{"formula": "Rb4IrO4", "sg": "I4/m", "case": "(100) surface, 8.2 Å film", "xc": "r2SCAN+D3(BJ)-ATM", "remark": "not the ground state", "maximum spin magnetic moment on a single atom [μB]": 1.329}
{"formula": "Hf2Zr2VS10", "sg": "#12", "xc": "r2SCAN+D3(BJ)", "maximum spin magnetic moment on a single atom [μB]": 1.086}
{"formula": "Ti4Ru2NiAl9", "sg": "P4mm", "case": "Mn substituting for Ti (site 4 of 4), 1 in 8", "xc": "r2SCAN+rVV10", "maximum spin magnetic moment on a single atom [μB]": 3.462}
{"formula": "CrFeCo2", "sg": "#123", "case": "neutral Cr monovacancy, supercell of 32 atoms", "xc": "r²SCAN", "remark": "doubtful", "maximum spin magnetic moment on a single atom [μB]": 3.100}
{"formula": "K2MnI6", "sg": "#225", "xc": "r2SCAN+rVV10", "maximum spin magnetic moment on a single atom [μB]": 3.753}
{"formula": "V2WMoTe8", "sg": "#156", "xc": "r2SCAN+rVV10", "maximum spin magnetic moment on a single atom [μB]": 1.249}
{"formula": "TaNbVO6", "sg": "#8", "xc": "GGA-PBEsol", "maximum spin magnetic moment on a single atom [μB]": 1.955, "Ta2VO6–Nb2VO6 mixing energy (C2/m endmembers as reference) [meV atom⁻¹]": -1.985}
{"formula": "MnCo3Ga2", "sg": "#65", "case": "neutral Co monovacancy (14-fold site), supercell of 24 atoms", "xc": "HSE", "maximum spin magnetic moment on a single atom [μB]": 3.829}
{"formula": "EuTiO3Cl", "case": "(100) film, ≈9-Å-thick layer", "xc": "r²SCAN", "maximum spin magnetic moment on a single atom [μB]": 6.045}
{"formula": "tribarium silicate (Ba3SiO5)", "sg": "#140", "case": "Bi-on-Ba substitution (10-fold site), sublattice concentration 1/12", "xc": "HSE", "remark": "doubtful: differences from other cells or methods may come from unequal k-meshes, smearings or other settings", "maximum spin magnetic moment on a single atom [μB]": 0.146}
{"formula": "Gd3YO6", "sg": "#148", "case": "Pb-on-Y substitution (site 2 of 2), sublattice concentration 1/4", "xc": "GGA-PBEsol", "maximum spin magnetic moment on a single atom [μB]": 6.844}
{"formula": "RbNiBr3", "sg": "P63/mmc", "case": "(10-10) surface, 18.8 Å film", "xc": "optPBE-vdW", "remark": "not the ground state", "maximum spin magnetic moment on a single atom [μB]": 1.377}
{"formula": "cesium hexabromouranate(IV) (Cs2UBr6)", "sg": "#225", "case": "(111) surface, t_film = 6.4 Å", "xc": "rVV10+U", "maximum spin magnetic moment on a single atom [μB]": 1.906}
{"formula": "SrCo2O3", "sg": "#65", "xc": "HISS", "maximum spin magnetic moment on a single atom [μB]": 0.927}
{"formula": "CsYMnBr6", "sg": "#149", "case": "(11-20) surface, t_film = 3.5 Å", "xc": "LDA", "maximum spin magnetic moment on a single atom [μB]": 4.254}
{"formula": "Ni2VPO7", "sg": "#8", "xc": "LDA", "maximum spin magnetic moment on a single atom [μB]": 1.550}
{"formula": "Ca2Co3O8", "sg": "#12", "xc": "HSE", "maximum spin magnetic moment on a single atom [μB]": 0.936}
{"formula": "Rb2NaMnO4", "sg": "#11", "case": "(010) surface, t_film = 5.9 Å", "xc": "r²SCAN", "maximum spin magnetic moment on a single atom [μB]": 1.548}
{"formula": "SrReF6", "sg": "#225", "case": "(110) surface, t_film = 9.2 Å", "xc": "r2SCAN+rVV10", "maximum spin magnetic moment on a single atom [μB]": 1.735}
{"formula": "hexagonal gadolinium oxide", "case": "(11-20) surface, t_film = 7.4 Å", "xc": "GGA-PBEsol", "maximum spin magnetic moment on a single atom [μB]": 6.826}
{"formula": "strontium dialuminate (SrAl4O7)", "sg": "#15", "case": "Te-on-Al substitution (site 1 of 2), sublattice concentration 1/8", "xc": "GGA-PBEsol", "remark": "doubtful: the result may have an error that comes from the set-up or the analysis", "maximum spin magnetic moment on a single atom [μB]": 0.181}
{"formula": "NbVO5", "sg": "#62", "case": "Zr-on-Nb substitution, sublattice concentration 1/4", "xc": "r2SCAN+rVV10", "maximum spin magnetic moment on a single atom [μB]": 0.271}
{"formula": "Ta2VO6", "sg": "#162", "xc": "PBEsol+SOC", "maximum spin magnetic moment on a single atom [μB]": 2.454, "largest absolute orbital contribution to an atom's magnetic moment [μB]": 0.078}
{"formula": "Rb2NaCrF6", "sg": "Fm-3m", "case": "(110) surface, 8.9 Å film", "xc": "HISS", "maximum spin magnetic moment on a single atom [μB]": 2.588}